DFT results

galena (lead sulfide), (110) facet, 8.3 Å thick by PET-OMAD-S (machine-learned potential) => surface energy γ 0.35 J/m2
wolframite-type MnMoO4 (P2/c), (001) surface, 9.9 Å film by LDA+U (remark: not the ground state; doubtful: it includes the strain energy of another functional's geometry) => surface energy γ 1.30 J/m2
ZnInAlO$_{4}$ (R3m), (11$\bar{2}$0) facet, 4.9 Å thick by SevenNet-l3i5 (machine-learned potential) => surface energy γ 1.13 J/m2
WSiC$_{2}$ (R3m), (11$\bar{2}$0) facet, 7.8 Å thick by GGA-PBE => surface energy γ 1.91 J/m2
NaAlSi (P4/nmm), (100) surface, 8.2 Å film by RPBE (remark: doubtful: it includes the strain energy of another functional's geometry) => surface energy γ 0.54 J/m2
Li$_{2}$GaAlO$_{4}$ (C2/m), (010) facet, 7.2 Å thick by PBEsol+D3(BJ) (remark: doubtful: it includes the strain energy of another functional's geometry) => surface energy γ 2.40 J/m2
E-phase TiNiSi, (100) facet, 9.1 Å thick by GGA-PBEsol => surface energy γ 2.95 J/m2
ruthenium disulfide (RuS$_{2}$) (Pnnm), (001) facet, 3.6 Å thick by PET-OMAD-S (machine-learned potential) => surface energy γ 1.21 J/m2
Ag$_{3}$In (C2/m), (100) facet, 10.1 Å thick by r²SCAN (remark: doubtful: it includes the strain energy of another functional's geometry) => surface energy γ 0.68 J/m2
Hf$_{2}$CN (Pmmn), (010) facet, 9.1 Å thick by PW91 (remark: doubtful: it includes the strain energy of another functional's geometry) => surface energy γ 1.50 J/m2
CaZnO$_{2}$ (R$\bar{3}$m), (11$\bar{2}$0) facet, 4.8 Å thick by rigid-ion Morse (force field) => surface energy γ 1.41 J/m2
HfWN$_{2}$ (P$\bar{6}$m2), (11$\bar{2}$0) facet, 7.4 Å thick by MACE-MPA-0 (machine-learned potential) => surface energy γ 1.18 J/m2
ordered Ga$_{0.75}$Al$_{0.25}$As (R3m), (11$\bar{2}$0) facet, 6.0 Å thick by GGA-PBEsol => surface energy γ 0.76 J/m2
wurtzite cadmium sulfide, (10$\bar{1}$0) facet, 14.3 Å thick by GGA-PBEsol => surface energy γ 0.40 J/m2
zirconium silicon selenide (ZrSiSe) (P4/nmm), (101) facet, 13.2 Å thick by GGA-PBEsol => surface energy γ 1.57 J/m2
niobium carbide (NbC) (F$\bar{4}$3m), (110) facet, 6.8 Å thick by LDA (remark: doubtful: it includes the strain energy of another functional's geometry) => surface energy γ 2.29 J/m2; vs experimental value: NbC (Fm-3m): mean surface energy = 2.35 J/m²